Relaxed structures from a DFT study of RhCl(CO)2 adsorbed on Rh(211) precovered with 7.5 CH3 per nm²

They can include metastable forms and reference structures, such as a clean host or a free molecule. Learned potentials proposed many of the starting structures, and made any amorphous part.

A slab (C10ClH24O2Rh73), relaxed in rev-vdW-DF2 with the first 36 atoms held:
110
Lattice="10.4379 0 0 -2.0876 10.227 0 0 0 27.5" pbc="T T F"
Rh 9.394 0.852 6
Rh 7.307 2.557 6
Rh 5.219 4.261 6
Rh 3.131 5.966 6
Rh 1.044 7.67 6
Rh -1.044 9.375 6
Rh 3.479 0 6.778
Rh 1.392 1.704 6.778
Rh -0.696 3.409 6.778
Rh 7.654 5.114 6.778
Rh 5.567 6.818 6.778
Rh 3.479 8.523 6.778
Rh 5.915 0.852 7.556
Rh 3.827 2.557 7.556
Rh 1.74 4.261 7.556
Rh -0.348 5.966 7.556
Rh 8.002 7.67 7.556
Rh 5.915 9.375 7.556
Rh 0 0 8.334
Rh 8.35 1.704 8.334
Rh 6.263 3.409 8.334
Rh 4.175 5.114 8.334
Rh 2.088 6.818 8.334
Rh 0 8.523 8.334
Rh 2.436 0.852 9.112
Rh 0.348 2.557 9.112
Rh 8.698 4.261 9.112
Rh 6.611 5.966 9.112
Rh 4.523 7.67 9.112
Rh 2.436 9.375 9.112
Rh 6.959 0 9.89
Rh 4.871 1.704 9.89
Rh 2.783 3.409 9.89
Rh 0.696 5.114 9.89
Rh -1.392 6.818 9.89
Rh 6.959 8.523 9.89
Rh 7.304 2.548 10.628
Rh 5.21 4.257 10.627
Rh 3.123 5.951 10.649
Rh 1.033 7.669 10.623
Rh 9.386 0.848 10.655
Rh -1.063 9.379 10.653
Rh 1.359 1.71 11.427
Rh 9.727 3.385 11.438
Rh 7.652 5.102 11.399
Rh 5.547 6.81 11.44
Rh 3.464 8.505 11.44
Rh 1.375 10.212 11.424
Rh 5.915 0.825 12.193
Rh 3.821 2.555 12.22
Rh -0.339 5.951 12.196
Rh 7.977 7.694 12.211
Rh 5.896 9.376 12.206
Rh 1.73 4.242 12.256
Rh 6.237 3.396 12.917
Rh 0.017 8.478 12.946
Rh 8.321 1.708 12.999
Rh 4.178 5.119 12.967
Rh 2.059 6.839 12.966
Rh 0.024 0.042 13.122
Rh 2.44 0.9 13.694
Rh 8.623 4.289 13.736
Rh 6.599 5.947 13.725
Rh 0.259 2.633 13.826
Rh 2.401 9.362 13.832
Rh 4.512 7.661 13.904
Rh 4.899 1.701 14.41
Rh 6.926 8.534 14.418
Rh 0.669 5.183 14.506
Rh 8.999 6.833 14.471
Rh 6.974 0.065 14.604
Rh 2.838 3.252 14.792
C -1.185 10.073 15.03
Rh 3.115 5.869 15.21
H 1.913 0.307 15.343
H -1.014 9.021 15.306
C 7.313 4.435 15.384
H 6.767 3.491 15.471
H 6.536 5.247 15.56
H 0.211 0.32 15.73
H 8.872 2.372 15.795
C -0.522 2.698 15.788
C 1.861 9.084 15.828
C 4.514 7.055 15.883
H 1.025 8.376 15.859
C 4.033 4.303 16.002
C 6.102 1.125 16.236
H 8.004 4.576 16.223
C 6.21 9.761 16.215
H 5.169 1.801 16.252
H 0.106 1.993 16.338
H -0.435 3.675 16.283
H 6.993 8.937 16.29
H 1.576 10.041 16.287
H 2.714 8.661 16.369
H 8.818 0.461 16.48
C 8.681 6.96 16.541
H 1.874 1.544 16.687
H 6.879 1.765 16.676
C 2.478 2.453 16.726
Cl 1.269 5.877 16.743
H 7.614 6.951 16.801
H 5.813 0.327 16.931
O 4.815 4.156 16.874
O 5.078 7.234 16.903
H 9.166 6.069 16.957
H -1.264 7.852 16.956
H 5.514 9.461 17.004
H 3.409 2.24 17.262
H 1.929 3.248 17.25

A slab (C10ClH24O2Rh73), relaxed in rev-vdW-DF2 with the first 36 atoms held:
110
Lattice="10.4379 0 0 -2.0876 10.227 0 0 0 27.5" pbc="T T F"
Rh 9.394 0.852 6
Rh 7.307 2.557 6
Rh 5.219 4.261 6
Rh 3.131 5.966 6
Rh 1.044 7.67 6
Rh -1.044 9.375 6
Rh 3.479 0 6.778
Rh 1.392 1.704 6.778
Rh -0.696 3.409 6.778
Rh 7.654 5.114 6.778
Rh 5.567 6.818 6.778
Rh 3.479 8.523 6.778
Rh 5.915 0.852 7.556
Rh 3.827 2.557 7.556
Rh 1.74 4.261 7.556
Rh -0.348 5.966 7.556
Rh 8.002 7.67 7.556
Rh 5.915 9.375 7.556
Rh 0 0 8.334
Rh 8.35 1.704 8.334
Rh 6.263 3.409 8.334
Rh 4.175 5.114 8.334
Rh 2.088 6.818 8.334
Rh 0 8.523 8.334
Rh 2.436 0.852 9.112
Rh 0.348 2.557 9.112
Rh 8.698 4.261 9.112
Rh 6.611 5.966 9.112
Rh 4.523 7.67 9.112
Rh 2.436 9.375 9.112
Rh 6.959 0 9.89
Rh 4.871 1.704 9.89
Rh 2.783 3.409 9.89
Rh 0.696 5.114 9.89
Rh -1.392 6.818 9.89
Rh 6.959 8.523 9.89
Rh 7.302 2.552 10.646
Rh 5.226 4.258 10.624
Rh 1.04 7.672 10.643
Rh 9.386 0.847 10.65
Rh 3.117 5.955 10.656
Rh -1.05 9.374 10.651
Rh 1.363 1.69 11.446
Rh 9.728 3.382 11.445
Rh 7.643 5.1 11.445
Rh 5.55 6.8 11.411
Rh 3.462 8.507 11.419
Rh 1.369 10.216 11.429
Rh 5.901 0.857 12.2
Rh 3.806 2.555 12.174
Rh 1.721 4.244 12.225
Rh -0.339 5.935 12.195
Rh 8.014 7.655 12.215
Rh 5.918 9.384 12.185
Rh 8.341 1.69 13.017
Rh 6.226 3.42 12.956
Rh 4.139 5.117 13.01
Rh 2.088 6.836 13.026
Rh 0.018 8.496 12.969
Rh 8.321 10.222 13.007
Rh 4.516 7.71 13.704
Rh 2.393 0.8 13.754
Rh 0.321 2.551 13.827
Rh 8.638 4.215 13.768
Rh 6.571 5.962 13.756
Rh 2.45 9.376 13.801
Rh 4.86 1.698 14.398
Rh 9.035 6.773 14.419
Rh 6.951 0.015 14.486
Rh 6.968 8.491 14.479
Rh 2.833 3.351 14.591
Rh 0.718 5.179 14.619
Rh 3.282 5.928 15.38
H 6.628 3.536 15.488
H -0.121 8.996 15.502
C -0.342 10.071 15.49
C 7.721 3.603 15.551
H -1.414 10.202 15.591
H 8.117 2.623 15.795
H 9.716 1.364 15.862
C -0.021 2.205 15.861
Cl 5.597 5.807 15.937
C 2.386 9.133 15.866
H 1.619 8.364 15.997
C 1.912 4.417 16.11
H 3.351 8.779 16.227
H 2.284 0.351 16.302
H 4.819 1.858 16.269
C 3.94 2.593 16.267
H -0.454 3.079 16.345
H 7.994 4.353 16.306
C -0.361 6.016 16.276
H 9.004 6.425 16.275
H 0.912 1.938 16.355
H 2.111 10.047 16.402
C 7.143 0.381 16.527
C 7.431 8.633 16.503
H 8.08 0.904 16.742
H 4.349 3.473 16.779
H 0.263 6.757 16.794
H 8.426 8.258 16.764
H 7.368 9.686 16.796
H 6.308 0.977 16.914
H 3.183 2.097 16.889
H -0.494 5.128 16.909
H 6.654 8.037 17.002
H 5.056 9.623 17.01
C 3.005 6.644 17.086
O 1.707 4.141 17.252
O 2.936 6.952 18.196

A slab (C10ClH24O2Rh73), relaxed in rev-vdW-DF2 with the first 36 atoms held:
110
Lattice="10.4379 0 0 -2.0876 10.227 0 0 0 27.5" pbc="T T F"
Rh 9.394 0.852 6
Rh 7.307 2.557 6
Rh 5.219 4.261 6
Rh 3.131 5.966 6
Rh 1.044 7.67 6
Rh -1.044 9.375 6
Rh 3.479 0 6.778
Rh 1.392 1.704 6.778
Rh -0.696 3.409 6.778
Rh 7.654 5.114 6.778
Rh 5.567 6.818 6.778
Rh 3.479 8.523 6.778
Rh 5.915 0.852 7.556
Rh 3.827 2.557 7.556
Rh 1.74 4.261 7.556
Rh -0.348 5.966 7.556
Rh 8.002 7.67 7.556
Rh 5.915 9.375 7.556
Rh 0 0 8.334
Rh 8.35 1.704 8.334
Rh 6.263 3.409 8.334
Rh 4.175 5.114 8.334
Rh 2.088 6.818 8.334
Rh 0 8.523 8.334
Rh 2.436 0.852 9.112
Rh 0.348 2.557 9.112
Rh 8.698 4.261 9.112
Rh 6.611 5.966 9.112
Rh 4.523 7.67 9.112
Rh 2.436 9.375 9.112
Rh 6.959 0 9.89
Rh 4.871 1.704 9.89
Rh 2.783 3.409 9.89
Rh 0.696 5.114 9.89
Rh -1.392 6.818 9.89
Rh 6.959 8.523 9.89
Rh 9.392 0.841 10.642
Rh 7.302 2.55 10.631
Rh 5.217 4.251 10.642
Rh 1.037 7.668 10.621
Rh -1.052 9.375 10.648
Rh 3.132 5.947 10.653
Rh 1.377 1.702 11.417
Rh 9.722 3.399 11.41
Rh 7.633 5.093 11.427
Rh 5.561 6.797 11.433
Rh 3.472 8.498 11.439
Rh 1.385 10.206 11.43
Rh 5.91 0.849 12.185
Rh 3.824 2.57 12.222
Rh 1.747 4.258 12.235
Rh -0.346 5.959 12.193
Rh 7.988 7.664 12.211
Rh 5.906 9.355 12.21
Rh 8.33 1.69 12.96
Rh 6.249 3.378 12.982
Rh 4.203 5.106 12.977
Rh 2.063 6.845 12.957
Rh 0.013 8.472 12.962
Rh 0.041 0.004 13.101
Rh 2.465 0.885 13.705
Rh 0.329 2.579 13.684
Rh 8.714 4.216 13.747
Rh 6.649 5.896 13.797
Rh 2.423 9.375 13.833
Rh 4.523 7.624 13.902
Rh 6.942 8.499 14.439
Rh 4.924 1.667 14.486
Rh 0.678 5.163 14.478
Rh 9 6.792 14.491
Rh 4.899 10.203 14.45
Rh 2.768 3.253 14.809
C -1.288 10.195 15.059
Rh 3.105 5.853 15.186
H 1.829 0.367 15.374
H -1.221 9.155 15.408
H 9.819 2.355 15.58
C 9.108 3.21 15.557
H 6.074 4.135 15.648
H 0.119 0.54 15.697
C 6.597 5.091 15.727
H 8.123 2.789 15.796
H 0.994 8.378 15.796
C 1.782 9.139 15.813
C 4.294 7.221 15.918
C 6.114 9.935 16.148
C 3.742 4.285 16.242
H 7.581 4.935 16.165
H 1.411 10.078 16.238
H 8.683 0.675 16.339
H 9.448 3.922 16.323
H 6.044 5.797 16.347
H 2.624 8.794 16.419
H 6.877 9.136 16.367
C 5.525 1.567 16.479
H 1.004 2.027 16.47
C 8.777 7.092 16.55
C 1.947 2.548 16.633
H 6.399 2.204 16.673
Cl 1.216 5.941 16.683
H 5.712 0.541 16.811
H 7.747 7.339 16.842
H -0.958 7.857 16.908
H 5.327 9.723 16.881
H 4.663 1.967 17.022
H 9.042 6.123 16.994
O 4.649 7.582 16.982
H 2.672 1.865 17.094
H 1.766 3.401 17.295
O 4.231 4.175 17.305

A slab (C10ClH24O2Rh73), relaxed in rev-vdW-DF2 with the first 36 atoms held:
110
Lattice="10.4379 0 0 -2.0876 10.227 0 0 0 27.5" pbc="T T F"
Rh 9.394 0.852 6
Rh 7.307 2.557 6
Rh 5.219 4.261 6
Rh 3.131 5.966 6
Rh 1.044 7.67 6
Rh -1.044 9.375 6
Rh 3.479 0 6.778
Rh 1.392 1.704 6.778
Rh -0.696 3.409 6.778
Rh 7.654 5.114 6.778
Rh 5.567 6.818 6.778
Rh 3.479 8.523 6.778
Rh 5.915 0.852 7.556
Rh 3.827 2.557 7.556
Rh 1.74 4.261 7.556
Rh -0.348 5.966 7.556
Rh 8.002 7.67 7.556
Rh 5.915 9.375 7.556
Rh 0 0 8.334
Rh 8.35 1.704 8.334
Rh 6.263 3.409 8.334
Rh 4.175 5.114 8.334
Rh 2.088 6.818 8.334
Rh 0 8.523 8.334
Rh 2.436 0.852 9.112
Rh 0.348 2.557 9.112
Rh 8.698 4.261 9.112
Rh 6.611 5.966 9.112
Rh 4.523 7.67 9.112
Rh 2.436 9.375 9.112
Rh 6.959 0 9.89
Rh 4.871 1.704 9.89
Rh 2.783 3.409 9.89
Rh 0.696 5.114 9.89
Rh -1.392 6.818 9.89
Rh 6.959 8.523 9.89
Rh 5.217 4.254 10.636
Rh 1.044 7.676 10.642
Rh 9.391 0.845 10.656
Rh 7.3 2.55 10.652
Rh 3.118 5.958 10.653
Rh -1.046 9.378 10.657
Rh 1.368 1.69 11.44
Rh 9.722 3.38 11.439
Rh 7.633 5.093 11.445
Rh 5.55 6.796 11.41
Rh 3.476 8.499 11.447
Rh 1.376 10.208 11.435
Rh 5.92 0.85 12.188
Rh 3.831 2.553 12.165
Rh 1.711 4.259 12.204
Rh -0.349 5.951 12.201
Rh 8.007 7.678 12.183
Rh 5.926 9.375 12.189
Rh 8.332 1.691 13.018
Rh 6.221 3.386 12.997
Rh 4.147 5.101 13.019
Rh 2.077 6.842 13.014
Rh 0.002 8.507 12.989
Rh 8.329 10.219 13.031
Rh 6.606 5.949 13.713
Rh 4.506 7.672 13.726
Rh 2.422 0.819 13.762
Rh 0.29 2.546 13.823
Rh 8.629 4.23 13.777
Rh 2.475 9.396 13.804
Rh -1.375 6.77 14.445
Rh 4.839 1.708 14.465
Rh 2.729 3.307 14.454
Rh 0.695 5.137 14.477
Rh 7.041 8.516 14.487
Rh 4.911 10.218 14.491
Rh 3.137 5.792 15.459
C 7.772 3.831 15.636
C 1.917 0.142 15.655
H 6.733 4.155 15.698
H 0.085 9.314 15.738
H 0.847 0.265 15.763
H 7.827 2.747 15.768
Cl 5.461 6.41 15.826
C 2.425 9.03 15.85
C -0.065 2.384 15.885
H 1.613 8.3 15.922
H 9.614 1.595 15.953
H 3.363 8.595 16.198
H -0.444 3.305 16.329
C 2.627 4.029 16.274
C -0.436 6.252 16.253
H 2.464 0.746 16.392
H 0.854 2.099 16.39
C 5.075 2.408 16.399
H 8.363 4.349 16.398
C 7.808 8.649 16.426
H 2.196 9.932 16.425
H 4.949 3.492 16.48
H 0.148 5.323 16.491
H -1.565 8.453 16.552
C 5.158 10.214 16.557
H 6.088 2.143 16.707
H 0.115 7.111 16.654
H 7.602 9.684 16.721
H 8.026 0.705 16.846
H 9.052 6.115 16.799
H 5.416 9.209 16.907
H 6.283 0.28 16.981
H 4.318 1.895 17.012
H 7.219 7.948 17.033
C 2.642 6.497 17.119
O 2.396 3.628 17.363
O 2.413 6.79 18.211

A slab (C10ClH24O2Rh73), relaxed in rev-vdW-DF2 with the first 36 atoms held:
110
Lattice="10.4379 0 0 -2.0876 10.227 0 0 0 27.5" pbc="T T F"
Rh 9.394 0.852 6
Rh 7.307 2.557 6
Rh 5.219 4.261 6
Rh 3.131 5.966 6
Rh 1.044 7.67 6
Rh -1.044 9.375 6
Rh 3.479 0 6.778
Rh 1.392 1.704 6.778
Rh -0.696 3.409 6.778
Rh 7.654 5.114 6.778
Rh 5.567 6.818 6.778
Rh 3.479 8.523 6.778
Rh 5.915 0.852 7.556
Rh 3.827 2.557 7.556
Rh 1.74 4.261 7.556
Rh -0.348 5.966 7.556
Rh 8.002 7.67 7.556
Rh 5.915 9.375 7.556
Rh 0 0 8.334
Rh 8.35 1.704 8.334
Rh 6.263 3.409 8.334
Rh 4.175 5.114 8.334
Rh 2.088 6.818 8.334
Rh 0 8.523 8.334
Rh 2.436 0.852 9.112
Rh 0.348 2.557 9.112
Rh 8.698 4.261 9.112
Rh 6.611 5.966 9.112
Rh 4.523 7.67 9.112
Rh 2.436 9.375 9.112
Rh 6.959 0 9.89
Rh 4.871 1.704 9.89
Rh 2.783 3.409 9.89
Rh 0.696 5.114 9.89
Rh -1.392 6.818 9.89
Rh 6.959 8.523 9.89
Rh 5.215 4.252 10.648
Rh -1.048 9.366 10.646
Rh 9.388 0.853 10.653
Rh 7.31 2.548 10.652
Rh 3.127 5.967 10.653
Rh 1.048 7.663 10.651
Rh 1.371 1.694 11.421
Rh 9.723 3.382 11.447
Rh 7.652 5.088 11.424
Rh 5.543 6.804 11.423
Rh 3.462 8.497 11.443
Rh 1.389 10.202 11.424
Rh 5.909 0.845 12.205
Rh 3.827 2.556 12.179
Rh 1.733 4.274 12.182
Rh -0.348 5.959 12.197
Rh 8.003 7.667 12.174
Rh 5.915 9.375 12.196
Rh 10.436 0 12.996
Rh 8.337 1.681 13.035
Rh 6.273 3.405 12.997
Rh 4.166 5.106 13.004
Rh 2.073 6.796 13.034
Rh 0.008 8.518 12.998
Rh 2.423 0.818 13.679
Rh 6.599 5.932 13.681
Rh 0.368 2.52 13.817
Rh 8.672 4.239 13.828
Rh 4.532 7.632 13.812
Rh 2.407 9.353 13.825
Rh 4.879 1.71 14.431
Rh 2.81 3.361 14.443
Rh 9.036 6.813 14.426
Rh 6.973 8.494 14.423
Rh 0.669 5.062 14.476
Rh 4.839 10.179 14.482
C 0.359 1.76 15.774
C 8.08 3.963 15.814
C 4.532 6.876 15.767
H 0.818 8.616 15.819
C 1.801 9.105 15.811
H 9.846 1.223 15.883
H 6.989 3.835 15.869
H 5.285 6.082 15.915
H 3.532 6.453 15.925
H 1.188 1.061 15.98
C 8.311 8.102 16.126
C 3.932 2.91 16.169
H 8.587 3.059 16.174
H 4.757 2.137 16.342
H 2.546 8.469 16.304
H -1.506 8.993 16.253
H 1.728 10.071 16.332
H 8.384 4.827 16.423
C 7.228 0.354 16.478
H 0.418 2.603 16.475
H 4.362 3.864 16.51
C 1.015 5.47 16.464
H 8.838 7.151 16.471
H 4.725 7.698 16.471
H 1.025 6.554 16.644
H 7.279 8.185 16.582
H 7.158 1.435 16.665
H 3.119 2.564 16.831
H 1.974 5.032 16.778
H 6.128 10.221 16.805
H 0.187 4.991 17.011
H 4.342 10.042 17.014
O 6.294 5.47 18.487
C 7.038 6.352 18.459
Rh 8.229 7.77 18.505
Cl -0.721 9.551 18.616
C 8.313 7.667 20.341
O 8.374 7.612 21.486

A slab (C8H24Rh72), relaxed in rev-vdW-DF2 with the first 36 atoms held:
104
Lattice="10.4379 0 0 -2.0876 10.227 0 0 0 27.5" pbc="T T F"
Rh 9.394 0.852 6
Rh 7.307 2.557 6
Rh 5.219 4.261 6
Rh 3.131 5.966 6
Rh 1.044 7.67 6
Rh -1.044 9.375 6
Rh 3.479 0 6.778
Rh 1.392 1.704 6.778
Rh -0.696 3.409 6.778
Rh 7.654 5.114 6.778
Rh 5.567 6.818 6.778
Rh 3.479 8.523 6.778
Rh 5.915 0.852 7.556
Rh 3.827 2.557 7.556
Rh 1.74 4.261 7.556
Rh -0.348 5.966 7.556
Rh 8.002 7.67 7.556
Rh 5.915 9.375 7.556
Rh 0 0 8.334
Rh 8.35 1.704 8.334
Rh 6.263 3.409 8.334
Rh 4.175 5.114 8.334
Rh 2.088 6.818 8.334
Rh 0 8.523 8.334
Rh 2.436 0.852 9.112
Rh 0.348 2.557 9.112
Rh 8.698 4.261 9.112
Rh 6.611 5.966 9.112
Rh 4.523 7.67 9.112
Rh 2.436 9.375 9.112
Rh 6.959 0 9.89
Rh 4.871 1.704 9.89
Rh 2.783 3.409 9.89
Rh 0.696 5.114 9.89
Rh -1.392 6.818 9.89
Rh 6.959 8.523 9.89
Rh 7.308 2.546 10.635
Rh 5.209 4.252 10.632
Rh 3.125 5.954 10.643
Rh 1.04 7.669 10.63
Rh 9.39 0.836 10.67
Rh -1.06 9.376 10.665
Rh 1.361 1.695 11.442
Rh 9.722 3.38 11.435
Rh 7.646 5.092 11.407
Rh 5.553 6.792 11.432
Rh 3.467 8.513 11.409
Rh 1.373 10.209 11.424
Rh 5.922 0.827 12.192
Rh 3.832 2.532 12.213
Rh 1.718 4.27 12.209
Rh -0.36 5.961 12.176
Rh 7.985 7.693 12.207
Rh 5.925 9.386 12.204
Rh 6.248 3.38 12.935
Rh 8.344 1.696 13.019
Rh 4.152 5.104 13.006
Rh 2.104 6.828 12.998
Rh 0.025 8.489 12.957
Rh 0.025 0.019 13.191
Rh 6.571 5.917 13.731
Rh 4.497 7.643 13.675
Rh 2.448 0.892 13.757
Rh 0.297 2.635 13.838
Rh 8.61 4.249 13.769
Rh 2.436 9.336 13.796
Rh 4.89 1.702 14.427
Rh 0.713 5.182 14.435
Rh -1.373 6.79 14.436
Rh 6.889 8.442 14.437
Rh 2.794 3.437 14.466
Rh 4.883 10.224 14.596
C -1.183 10.059 15.13
C 7.262 4.479 15.424
H -0.962 9.013 15.397
H 1.854 0.404 15.475
H 6.717 3.536 15.546
H 6.462 5.289 15.572
H 0.146 0.25 15.802
H 1.282 8.085 15.778
C 2.11 8.795 15.779
C -0.193 2.617 15.886
H 9.389 1.933 15.989
C 6.149 1.13 16.222
C -0.357 6.292 16.221
H 3.006 8.314 16.197
H 5.223 1.825 16.274
H -0.466 3.593 16.305
C 3.355 4.27 16.272
H 7.95 4.65 16.262
H 3.17 5.354 16.266
H 0.644 5.749 16.323
H 6.707 8.388 16.302
C 5.913 9.24 16.25
H 0.687 2.236 16.423
H 1.849 9.691 16.362
H 4.42 4.082 16.47
H 6.974 1.76 16.587
H -0.151 7.263 16.697
H -1.059 5.716 16.841
H 5.073 8.789 16.797
H 6.364 10.054 16.838
H 5.89 0.362 16.963
H 2.728 3.769 17.028
